Relaxed structures from a DFT study of Mn on Ga's site at the Ga core of the Lomer edge dislocation in GaAs (F-43m)

They can include metastable forms and reference structures, such as a clean host or a free molecule. Learned potentials proposed many of the starting structures, and made any amorphous part.

The defect in the dipole's cell (As280Ga279Mn, charge -1, net moment 5 μB), relaxed in r2SCAN:
560
Lattice="19.9079 -20.1493 -2.0116 19.9108 20.1493 1.9971 0 0 16.0337" pbc="T T T"
Ga 19.946 -18.014 -0.015
As 22.039 -16.568 -0.01
As 18.074 -16.513 -0.008
Ga 20.44 -12.253 -0.008
Ga 24.431 -12.286 -0.01
Ga 16.544 -12.142 -0.006
Ga 12.63 -11.978 -0.005
As 26.512 -10.883 -0.009
As 18.531 -10.754 -0.006
As 22.453 -10.812 -0.008
As 10.614 -10.672 -0.004
As 14.637 -10.677 -0.005
Ga 8.624 -6.668 -0.005
Ga 12.593 -6.672 -0.006
Ga 16.495 -6.565 -0.005
Ga 20.366 -6.476 -0.008
Ga 24.378 -6.469 -0.01
Ga 28.472 -6.376 -0.01
Ga 32.588 -6.376 -0.011
As 10.61 -5.36 -0.005
As 6.72 -5.217 -0.008
As 14.502 -5.225 -0.004
As 18.353 -5.037 -0.007
As 22.317 -5.028 -0.008
As 26.357 -4.974 -0.01
As 34.695 -4.977 -0.013
As 30.528 -4.854 -0.011
Ga 9.389 -1.234 -0.006
Ga 11.825 -1.236 -0.005
Ga 1.518 -0.784 -0.012
Ga 5.53 -0.82 -0.013
Ga 15.673 -0.821 -0.006
Ga 19.689 -0.743 -0.007
Ga 23.727 -0.699 -0.009
Ga 37.33 -0.704 -0.02
Ga 27.821 -0.621 -0.011
Ga 33.24 -0.621 -0.014
As 19.552 -19.406 1.997
Ga 18.291 -15.1 1.997
Ga 22.255 -15.149 1.996
As 20.328 -13.675 1.996
As 24.344 -13.739 1.995
As 16.477 -13.519 1.998
Ga 18.529 -9.361 1.998
Ga 22.454 -9.367 1.995
Ga 26.502 -9.393 1.994
Ga 10.612 -9.328 2
Ga 14.624 -9.331 1.999
As 8.603 -8.013 2
As 12.621 -8.014 1.999
As 16.577 -7.933 1.999
As 20.47 -7.899 1.997
As 24.464 -7.928 1.995
As 28.513 -7.874 1.994
Ga 10.609 -4.027 2
Ga 6.835 -3.858 1.999
Ga 14.381 -3.862 2
Ga 18.157 -3.624 1.997
Ga 22.129 -3.596 1.996
Ga 26.223 -3.519 1.994
Ga 34.837 -3.522 1.991
Ga 30.535 -3.36 1.993
As 8.785 -2.51 1.999
As 12.435 -2.511 2
As 5.109 -2.213 1.998
As 16.107 -2.213 1.998
As 20.046 -2.149 1.997
As 24.058 -2.118 1.996
As 36.992 -2.12 1.989
As 28.225 -2.023 1.994
As 32.832 -2.024 1.992
Ga 8.17 1.907 1.999
Ga 13.044 1.912 1.998
Ga 4.043 2.086 1.991
Ga 17.177 2.098 1.997
Ga 21.191 2.145 1.996
Ga 25.13 2.205 1.996
Ga 35.926 2.203 1.988
Ga 28.794 2.68 1.993
Ga 32.262 2.679 1.992
As 10.615 3.107 2
As 6.235 3.47 2
As 14.991 3.465 1.998
As 19.097 3.582 1.997
As 23.068 3.635 1.996
As 26.771 3.931 1.994
As 34.284 3.931 1.992
As 30.527 4.276 1.993
Ga 8.607 7.724 2.005
Ga 12.637 7.719 2.001
Ga 16.712 7.864 1.999
Ga 20.703 7.899 1.997
Ga 24.597 8.008 1.995
Ga 28.511 8.171 1.993
As 10.622 9.248 2.003
As 14.632 9.264 1.999
As 18.689 9.334 1.998
As 22.61 9.395 1.995
As 26.503 9.471 1.993
Ga 24.641 13.585 1.997
Ga 16.76 13.668 2.006
Ga 20.77 13.672 2.001
As 18.807 15.1 2.01
As 22.784 15.104 1.998
Ga 19.946 -18.014 4.01
As 22.039 -16.568 4.003
As 18.074 -16.513 4.002
Ga 20.44 -12.253 4.001
Ga 24.431 -12.286 4
Ga 16.544 -12.142 4.003
Ga 12.63 -11.978 4.004
As 26.512 -10.883 3.998
As 18.532 -10.755 4.002
As 22.453 -10.812 3.999
As 10.614 -10.672 4.005
As 14.637 -10.677 4.002
Ga 8.627 -6.671 4.005
Ga 12.593 -6.672 4.004
Ga 16.495 -6.564 4.003
Ga 20.366 -6.476 4.001
Ga 24.378 -6.469 3.999
Ga 28.472 -6.376 3.998
Ga 32.588 -6.378 3.997
As 10.611 -5.36 4.005
As 6.722 -5.22 4.005
As 14.501 -5.223 4.004
As 18.353 -5.037 4.001
As 22.317 -5.028 4
As 26.357 -4.974 3.998
As 34.696 -4.977 3.997
As 30.528 -4.854 3.998
Ga 9.39 -1.235 4.004
Ga 11.825 -1.236 4.005
Ga 1.534 -0.751 4.008
Ga 5.538 -0.827 4.007
Ga 15.672 -0.821 4.002
Ga 19.689 -0.743 4.001
Ga 23.727 -0.699 4
Ga 37.327 -0.703 3.995
Ga 27.821 -0.621 3.998
Ga 33.239 -0.621 3.997
As 7.739 0.529 4.006
As 13.476 0.53 4.003
As 3.668 0.696 4.008
As 17.552 0.694 4.001
As 21.585 0.744 4
As 25.623 0.816 4
As 35.432 0.816 3.995
As 29.284 1.343 3.998
As 31.772 1.342 3.997
Ga 10.616 4.632 4.004
Ga 6.4 4.906 4.006
Ga 14.83 4.908 4.003
Ga 18.885 5.006 4.001
Ga 22.852 5.052 4
Ga 26.681 5.305 3.998
Ga 34.374 5.304 3.996
Ga 30.528 5.576 3.997
As 8.581 6.215 4.005
As 12.651 6.212 4.003
As 16.795 6.408 4.002
As 20.814 6.474 4.001
As 24.666 6.629 3.998
As 28.518 6.836 3.997
As 32.537 6.837 3.996
Ga 14.642 10.75 4.006
Ga 10.623 10.752 4.005
Ga 18.688 10.778 4.004
Ga 22.612 10.787 4.001
Ga 26.515 10.814 4
As 16.673 12.209 4.007
As 20.67 12.243 4.003
As 24.566 12.213 4
As 12.634 12.275 4.004
Ga 19.009 16.545 4.004
Ga 22.972 16.518 3.999
As 21.086 17.995 4.011
As 19.555 -19.411 6.011
Ga 22.255 -15.151 6.013
Ga 18.293 -15.1 6.01
As 20.33 -13.674 6.004
As 24.347 -13.738 6.003
As 16.478 -13.519 6.006
Ga 18.529 -9.363 6.007
Ga 22.454 -9.369 6.004
Ga 26.502 -9.394 6.002
Ga 10.612 -9.328 6.009
Ga 14.624 -9.332 6.007
As 8.603 -8.013 6.011
As 12.622 -8.015 6.008
As 16.577 -7.934 6.006
As 20.47 -7.9 6.005
As 24.464 -7.929 6.003
As 28.513 -7.874 6.002
Ga 10.609 -4.027 6.009
Ga 6.835 -3.858 6.012
Ga 14.381 -3.862 6.008
Ga 18.157 -3.624 6.006
Ga 22.129 -3.596 6.004
Ga 26.223 -3.519 6.003
Ga 34.837 -3.522 6.002
Ga 30.535 -3.36 6.002
As 8.785 -2.51 6.01
As 12.435 -2.511 6.009
As 5.109 -2.213 6.016
As 16.107 -2.213 6.006
As 20.047 -2.149 6.005
As 24.058 -2.118 6.004
As 36.992 -2.12 6.001
As 28.225 -2.023 6.003
As 32.833 -2.024 6.002
Ga 8.171 1.907 6.013
Ga 13.043 1.912 6.007
Ga 4.043 2.086 6.025
Ga 17.177 2.098 6.005
Ga 21.191 2.145 6.005
Ga 25.13 2.205 6.004
Ga 35.926 2.203 6.002
Ga 28.794 2.68 6.003
Ga 32.261 2.68 6.002
As 10.615 3.107 6.008
As 6.235 3.47 6.012
As 14.991 3.465 6.007
As 19.097 3.582 6.006
As 23.069 3.635 6.005
As 26.771 3.931 6.003
As 34.284 3.931 6.001
As 30.527 4.277 6.002
Ga 8.606 7.724 6.005
Ga 12.635 7.716 6.007
Ga 16.711 7.862 6.007
Ga 20.704 7.897 6.005
Ga 24.598 8.006 6.003
Ga 28.513 8.169 6.003
As 10.621 9.247 6.007
As 14.629 9.258 6.007
As 18.689 9.33 6.007
As 22.612 9.392 6.004
As 26.506 9.467 6.003
Ga 24.642 13.584 6.003
Ga 16.764 13.674 6.008
Ga 20.772 13.669 6.006
As 18.819 15.114 6.006
As 22.784 15.106 6.005
Ga 19.947 -18.04 8.047
As 22.049 -16.577 8.01
As 18.086 -16.519 8.007
Ga 20.441 -12.255 8.011
Ga 24.434 -12.288 8.008
Ga 16.545 -12.144 8.012
Ga 12.63 -11.978 8.013
As 26.513 -10.883 8.007
As 18.533 -10.756 8.011
As 22.454 -10.814 8.008
As 10.615 -10.672 8.013
As 14.638 -10.679 8.012
Ga 8.625 -6.668 8.016
Ga 12.593 -6.672 8.012
Ga 16.496 -6.565 8.01
Ga 20.366 -6.477 8.009
Ga 24.379 -6.469 8.007
Ga 28.472 -6.377 8.006
Ga 32.587 -6.377 8.005
As 10.61 -5.36 8.013
As 6.72 -5.217 8.018
As 14.502 -5.225 8.011
As 18.353 -5.037 8.01
As 22.317 -5.028 8.009
As 26.357 -4.975 8.007
As 34.695 -4.978 8.006
As 30.528 -4.854 8.006
Ga 9.389 -1.234 8.015
Ga 11.825 -1.236 8.014
Ga 1.518 -0.785 8.029
Ga 5.531 -0.819 8.027
Ga 15.673 -0.821 8.011
Ga 19.689 -0.743 8.01
Ga 23.727 -0.699 8.008
Ga 37.33 -0.704 8.011
Ga 27.821 -0.621 8.007
Ga 33.24 -0.621 8.007
As 7.741 0.532 8.019
As 13.477 0.53 8.011
As 3.661 0.7 8.035
As 17.552 0.694 8.01
As 21.585 0.744 8.009
As 25.623 0.816 8.009
As 35.434 0.815 8.006
As 29.284 1.343 8.007
As 31.772 1.342 8.006
Ga 10.623 4.636 8.01
Ga 6.418 4.926 8.006
Ga 14.832 4.909 8.011
Ga 18.885 5.006 8.01
Ga 22.852 5.052 8.009
Ga 26.681 5.305 8.007
Ga 34.375 5.304 8.007
Ga 30.528 5.576 8.007
As 8.594 6.226 8.008
As 12.655 6.215 8.012
As 16.796 6.409 8.012
As 20.815 6.474 8.01
As 24.666 6.629 8.008
As 28.518 6.835 8.008
As 32.537 6.836 8.005
Ga 10.621 10.75 8.012
Ga 14.641 10.749 8.009
Ga 18.688 10.778 8.01
Ga 22.612 10.787 8.007
Ga 26.515 10.814 8.007
As 16.673 12.208 8.007
As 20.67 12.243 8.009
As 24.565 12.213 8.007
As 12.633 12.274 8.012
Ga 19.01 16.545 8.009
Ga 22.972 16.518 8.011
As 21.086 17.996 7.999
As 19.582 -19.468 10.015
Ga 22.26 -15.156 10.013
Ga 18.294 -15.106 10.014
As 20.332 -13.679 10.013
As 24.349 -13.739 10.012
As 16.481 -13.523 10.015
Ga 18.529 -9.362 10.015
Ga 22.455 -9.369 10.012
Ga 26.503 -9.394 10.011
Ga 10.611 -9.328 10.017
Ga 14.624 -9.332 10.015
As 8.603 -8.013 10.019
As 12.621 -8.015 10.016
As 16.577 -7.933 10.015
As 20.47 -7.901 10.013
As 24.465 -7.929 10.012
As 28.514 -7.874 10.011
Ga 10.605 -4.025 10.017
Ga 14.383 -3.864 10.014
Ga 6.821 -3.846 10.022
Ga 18.157 -3.624 10.014
Ga 22.129 -3.596 10.013
Ga 26.223 -3.519 10.011
Ga 34.843 -3.516 10.009
Ga 30.536 -3.358 10.01
As 8.781 -2.507 10.02
As 12.437 -2.516 10.014
As 5.094 -2.202 10.034
As 16.107 -2.213 10.014
As 20.047 -2.149 10.014
As 24.058 -2.118 10.012
As 36.995 -2.124 10.013
As 28.225 -2.023 10.012
As 32.831 -2.025 10.01
Ga 8.195 1.918 10.018
Ga 13.048 1.913 10.015
Ga 4.105 2.132 10.027
Ga 17.179 2.098 10.014
Ga 21.192 2.145 10.013
Ga 25.13 2.205 10.013
Ga 35.934 2.202 10.014
Ga 28.794 2.681 10.011
Ga 32.264 2.678 10.012
As 10.627 3.113 10.015
As 6.275 3.498 10.007
As 14.994 3.466 10.016
As 19.098 3.582 10.015
As 23.069 3.636 10.014
As 26.771 3.932 10.011
As 34.288 3.928 10.009
As 30.529 4.275 10.011
Ga 8.608 7.724 10.016
Ga 12.638 7.719 10.016
Ga 16.712 7.864 10.015
Ga 20.704 7.899 10.014
Ga 24.597 8.008 10.012
Ga 28.511 8.171 10.012
As 10.622 9.248 10.017
As 14.632 9.264 10.017
As 18.689 9.334 10.016
As 22.611 9.395 10.014
As 26.504 9.471 10.013
Ga 24.641 13.585 10.01
Ga 16.759 13.668 10.009
Ga 20.771 13.672 10.011
As 18.807 15.1 10.002
As 22.784 15.103 10.012
Ga 19.947 -18.039 11.981
As 22.049 -16.577 12.016
As 18.086 -16.519 12.02
Ga 20.441 -12.255 12.016
Ga 24.434 -12.287 12.016
Ga 16.545 -12.144 12.018
Ga 12.63 -11.978 12.02
As 26.514 -10.883 12.016
As 18.533 -10.756 12.018
As 22.454 -10.814 12.016
As 10.615 -10.672 12.021
As 14.638 -10.679 12.019
Ga 8.623 -6.668 12.022
Ga 12.592 -6.671 12.02
Ga 16.495 -6.564 12.019
Ga 20.366 -6.477 12.017
Ga 24.379 -6.469 12.015
Ga 28.473 -6.376 12.015
Ga 32.59 -6.375 12.014
As 10.609 -5.359 12.021
As 6.718 -5.217 12.022
As 14.501 -5.224 12.02
As 18.353 -5.037 12.018
As 22.317 -5.028 12.017
As 26.358 -4.975 12.015
As 34.697 -4.975 12.013
As 30.529 -4.853 12.014
Ga 9.409 -1.234 12.021
Ga 11.838 -1.244 12.021
Mn 1.699 -0.751 12.026
Ga 5.559 -0.774 12.024
Ga 15.674 -0.821 12.019
Ga 19.69 -0.743 12.018
Ga 23.727 -0.699 12.017
Ga 37.355 -0.687 12.012
Ga 27.819 -0.62 12.015
Ga 33.242 -0.619 12.013
As 7.781 0.542 12.023
As 13.481 0.53 12.02
As 17.553 0.694 12.018
As 21.585 0.744 12.017
As 3.749 0.791 12.025
As 25.621 0.816 12.017
As 35.435 0.806 12.011
As 29.28 1.345 12.015
As 31.77 1.338 12.014
Ga 10.625 4.637 12.021
Ga 6.418 4.923 12.023
Ga 14.834 4.91 12.02
Ga 18.886 5.007 12.019
Ga 22.852 5.053 12.018
Ga 26.681 5.306 12.016
Ga 34.376 5.303 12.013
Ga 30.528 5.576 12.014
As 8.595 6.225 12.022
As 12.657 6.216 12.021
As 16.797 6.411 12.02
As 20.815 6.475 12.019
As 24.666 6.63 12.017
As 28.518 6.835 12.016
As 32.538 6.836 12.013
Ga 10.623 10.751 12.022
Ga 14.646 10.755 12.021
Ga 18.689 10.783 12.019
Ga 22.609 10.793 12.017
Ga 26.511 10.82 12.017
As 16.677 12.217 12.021
As 24.561 12.22 12.018
As 12.634 12.275 12.022
As 20.668 12.251 12.019
Ga 19.017 16.538 11.991
Ga 22.93 16.543 12.008
As 21.032 17.99 12.016
As 19.555 -19.41 14.017
Ga 22.255 -15.151 14.013
Ga 18.292 -15.099 14.018
As 20.33 -13.674 14.022
As 24.347 -13.738 14.021
As 16.478 -13.519 14.025
Ga 18.529 -9.362 14.022
Ga 22.455 -9.369 14.02
Ga 26.503 -9.394 14.02
Ga 10.611 -9.328 14.025
Ga 14.624 -9.332 14.023
As 8.602 -8.013 14.026
As 12.621 -8.015 14.024
As 16.577 -7.933 14.024
As 20.47 -7.9 14.022
As 24.464 -7.929 14.02
As 28.514 -7.874 14.019
Ga 10.605 -4.025 14.025
Ga 14.383 -3.864 14.026
Ga 6.821 -3.846 14.022
Ga 18.157 -3.624 14.022
Ga 22.129 -3.596 14.021
Ga 26.223 -3.519 14.019
Ga 34.843 -3.516 14.018
Ga 30.536 -3.358 14.018
As 8.781 -2.507 14.023
As 12.437 -2.516 14.028
As 5.093 -2.202 14.014
As 16.107 -2.213 14.023
As 20.047 -2.149 14.022
As 24.058 -2.118 14.021
As 36.995 -2.124 14.012
As 28.225 -2.023 14.019
As 32.831 -2.025 14.017
Ga 8.195 1.918 14.028
Ga 13.048 1.913 14.024
Ga 4.105 2.132 14.023
Ga 17.179 2.098 14.022
Ga 21.192 2.145 14.022
Ga 25.13 2.205 14.021
Ga 35.934 2.202 14.009
Ga 28.793 2.681 14.019
Ga 32.264 2.678 14.015
As 10.627 3.114 14.028
As 6.275 3.498 14.039
As 14.995 3.466 14.024
As 19.098 3.582 14.023
As 23.069 3.636 14.022
As 26.771 3.932 14.02
As 34.288 3.928 14.017
As 30.529 4.275 14.018
Ga 8.608 7.724 14.028
Ga 12.638 7.72 14.026
Ga 16.713 7.865 14.024
Ga 20.703 7.901 14.022
Ga 24.596 8.009 14.02
Ga 28.511 8.171 14.019
As 10.623 9.248 14.027
As 14.633 9.264 14.025
As 18.689 9.336 14.024
As 22.61 9.397 14.021
As 26.503 9.471 14.02
Ga 24.629 13.599 14.02
Ga 16.773 13.684 14.024
Ga 20.768 13.683 14.023
As 18.817 15.127 14.023
As 22.774 15.123 14.021
As 7.741 0.532 16.027
As 13.477 0.53 16.028
As 3.661 0.7 16.015
As 17.552 0.693 16.026
As 21.585 0.744 16.026
As 25.623 0.816 16.025
As 35.434 0.815 16.017
As 29.284 1.343 16.023
As 31.772 1.342 16.021
Ga 10.623 4.637 16.033
Ga 6.418 4.926 16.041
Ga 14.833 4.91 16.028
Ga 18.885 5.007 16.027
Ga 22.851 5.053 16.026
Ga 26.68 5.306 16.024
Ga 34.375 5.303 16.02
Ga 30.528 5.576 16.022
As 8.594 6.226 16.037
As 12.656 6.216 16.03
As 16.797 6.41 16.028
As 20.814 6.475 16.026
As 24.666 6.63 16.024
As 28.518 6.836 16.023
As 32.537 6.836 16.021
Ga 10.623 10.751 16.031
Ga 14.646 10.755 16.029
Ga 18.689 10.783 16.028
Ga 22.609 10.793 16.025
Ga 26.511 10.82 16.023
As 16.677 12.217 16.028
As 24.561 12.22 16.022
As 12.634 12.275 16.03
As 20.668 12.251 16.026
Ga 22.931 16.542 16.035
As 21.032 17.99 16.029
Ga 19.017 16.538 16.055
